monoclinic Rb2UAs2S6 in C2/m, monoclinic / r2SCAN+rVV10 / hole mass (along b): 1.1 m_e / hole mass (along c): 1.4 m_e / hole mass (normal to the bc plane): 11 m_e